Calculated properties

compound, symmetry, system, functional, result, experiment
Rb3BP2, C2/c, -, HSEsol, computed minimum direct energy gap 2.54 eV; mass density 2.90 g/cm³; signed distance to the hull of all other phases (positive above) -73 meV per atom, -
NiAs-type manganese selenide, -, -, r2SCAN meta-GGA, mass density 5.63 g/cm³; signed distance to the hull of all other phases (positive above) 14 meV per atom; atomisation energy per atom 3.80 eV atom⁻¹, "MnSe (cubic, Fm-3m): density = 5.35 g/cm³; MnSe (α, Fm-3m): cohesive energy = 697.5 kJ/mol (298 K, mass spectrometry)"
Tl4OBr2, C2/m, -, HSE06 hybrid DFT, computed bandgap 0.8 eV, -
Ti3Fe8Al, P3m1, -, r2SCAN meta-GGA, mass density 6.53 g/cm³; signed distance to the hull of all other phases (positive above) 21 meV per atom; atomisation energy per atom 4.78 eV atom⁻¹; DOS(EF) 0.54 per eV per atom, -
Pb2LaClF6, R3m, -, r²SCANh, average volume per atom 17 Å³ per atom, -
Pb6Cu2Sn2Se9, C2/m, -, r2SCAN meta-GGA, magnetization M 0.0 μ_B/atom, -
Ra2SrMoO6, Fm-3m, -, HSE06 hybrid DFT, computed minimum direct energy gap 3.49 eV, -
Ni2CuSi, Fm-3m, -, r2SCAN meta-GGA, magnetization M 0.0 μ_B/atom, -
LuFe2Co3, P6/mmm, -, r2SCAN meta-GGA, largest local moment 2.80 Bohr magnetons; magnetic polarization J 1.37 T; abs((N_↑ − N_↓)/(N_↑ + N_↓)) at EF 51 %; ferromagnetic stabilization energy relative to the lowest competing magnetic order 147 meV per magnetic atom, -
KNbI3, C2/m, -, r²SCAN+rVV10, mass density 5.01 g/cm³; signed distance to the hull of all other phases (positive above) 119 meV per atom; atomisation energy per atom 3.33 eV atom⁻¹, -
Na3Ni4Co3O14, R-3, non-spin-polarized, r²SCAN+rVV10, mass density 5.11 g/cm³; atomisation energy per atom 4.52 eV atom⁻¹, -
AgTcF7, C2/c, -, r²SCAN+rVV10, E_form -2.0 eV atom⁻¹, -